BaBi2S4 (Pnma, No. 62), (100) slab | r²SCAN | surface energy: 0.4 J/m2
NiPt3Si4 (Pm), (210) surface, no spin | GGA-PBEsol | surface energy: 1.6 J/m2
Re3Al2B (P4132), (221) surface | r²SCAN (remark: perhaps lowered by a distortion) | surface energy: 2.0 J/m2
Co3Si7 (Im-3m, No. 229), (111) slab, without spin polarization | r²SCAN (remark: may be polar) | surface energy: 1.6 J/m2
RuTaO4 (Cmmm, No. 65), (100) slab | r²SCAN | surface energy: 0.8 J/m2
CdZn3Te4 (P-43m, No. 215), (210) slab | r2SCAN+rVV10 | surface energy: 0.5 J/m2
BaLuYSn2Se (Pmmn), (001) surface | r2SCAN+rVV10 | surface energy: 0.4 J/m2
Cs2PdTe2 (Pmmn, No. 59), (100) slab | r2SCAN+rVV10 | surface energy: 0.4 J/m2
Co2HfGe (Cmcm, No. 63), (130) slab | r²SCAN | surface energy: 2.1 J/m2
Cu5Zn8 (I-43m), (411) surface | r²SCAN | surface energy: 1.5 J/m2
Li11InMo6O24 (P1, No. 1), (10-1) slab | r²SCAN | surface energy: 0.4 J/m2
Mn2WSi (Fm-3m, No. 225), (111) slab, without spin polarization | r²SCAN | surface energy: 3.6 J/m2
Hf12O23 (C2, No. 5), (010) slab | r²SCAN | surface energy: 1.4 J/m2
AgCd2AlS4 (I-42m, No. 121), (001) slab | r²SCAN | surface energy: 0.6 J/m2
NbWB (Cmcm, No. 63), (041) slab | r²SCAN | surface energy: 3.6 J/m2
ZrNTe (R-3m, No. 166), (0001) slab | r²SCAN | surface energy: 0.0 J/m2
MgAs2 (I4_122, No. 98), (110) slab | r²SCAN | surface energy: 0.6 J/m2
WMoB8 (P-6m2, No. 187), (10-11) slab | r²SCAN | surface energy: 3.0 J/m2
Ca2CdO3 (Cmcm, No. 63), (010) slab | r²SCAN | surface energy: 0.8 J/m2
NdOsB4 (Pbam), (211) surface | r²SCAN | surface energy: 2.1 J/m2
tricopper phosphide (Cu3P) (P6_3/mmc, No. 194), (11-20) slab | r2SCAN+rVV10 | surface energy: 1.0 J/m2
OsSi2P4 (P1, No. 1), (001) slab | r²SCAN (remark: may be polar) | surface energy: 1.5 J/m2
PbVO3(OH) (P-1, No. 2), (11-1) slab | r2SCAN+rVV10 | surface energy: 0.4 J/m2
Ge4Si5O18 (C2, No. 5), (001) slab | r²SCAN | surface energy: 0.6 J/m2